Computed values

Formula & Case & Method & Remark & Calculated mean energy of the Sb s level in the gap (above the valence band edge) [eV] & Calculated bottom of the Sb s level in the gap (above the valence band edge) [eV] & Calculated top of the Sb s level in the gap (above the valence band edge) [eV] & Filling of the Sb s level in the gap [%] & Share on Sb of the Sb s level in the gap [%] \\
\hline
β-Ga2O3 (space group C2/m) doped with 6.3×10²⁰ cm⁻³ Sb substituting for 1.67% of the Ga & periodic neutral impurity centers of C1h symmetry, 6 O in the first coordination shell, pristine r2SCAN lattice vectors, non-SOC calculation & r²SCAN & not checked against measurements; another form is close in energy, and other methods may prefer it & 2.23 & 2.10 & 2.26 & 100 & 34 \\